{"compound": "monoclinic ZnMg5O6", "space_group": "C2/m, no. 12", "system": "gold-for-magnesium substitution (site 3 of 3), 10% Au substitution", "method": "HSE06@PBE", "calculated energy of the lowest unoccupied state relative to the highest occupied state [eV]": 1.537, "M_tot per cell [Bohr magnetons]": 1, "largest on-site spin moment [Bohr magnetons]": 0.453}
{"compound": "alpha-quartz silica", "space_group": "P3221, no. 154", "method": "HSE06@PBE", "calculated widest DOS gap near the Fermi level EF [eV]": 7.673, "calculated energy of the lowest unoccupied state relative to the highest occupied state [eV]": 7.673, "lab value": "band gap 9.0 eV (quartz, approximate)"}